Computed values

Within r²SCAN-D4//ωB97X-D3(BJ), the gas-phase dissociative ionization e⁻ + CrBr3 → CrBr2 + Br⁺ + 2 e⁻ (remark: not checked against measurements) is found to have a thermochemical threshold E<sub>th</sub>(0 K) of 14.49 eV.